DFT results

Crystal; Symmetry; Method; Remark; Result
ErAgSn; P6_3mc; GGA-PBE; 4f moments left out; net magnetic moment 0.00 μB per atom
LiLuTeSe; P-3m1; r²SCAN+rVV10; -; volume 24.5 Å³ per atom
PbTi2SnO6; Pmm2; HSE; -; calculated least direct gap 2.57 eV
Co2F3; R-3c; r²SCAN+U; -; "density 5.11 g/cm³; energy above competing phases 283 meV/atom"
Zn-kapellasite (Cu3Zn(OH)6Cl2); -; r²SCAN+rVV10; -; formation energy -1.06 eV per atom
half-Heusler MgCuBi; -; r²SCAN; -; "density 7.66 g/cm³; energy above competing phases 29 meV/atom; cohesive energy 2.78 eV/atom; states at Fermi level 0.15 per eV per atom"
Nb3Mo; Cmmm; r²SCAN; -; formation energy -0.04 eV per atom
FeGaAs2; I-42d; r²SCAN; -; "density 5.17 g/cm³; cohesive energy 3.42 eV/atom"